Simulation summary

| crystal | symmetry | theory | remark | maximum zone-center phonon frequency (no LO-TO splitting) [cm^-1] |
|---|---|---|---|---|
| Hf₂LiGa | Fm3̄m, cubic | DFT-PBEsol | without LO-TO splitting | 413 |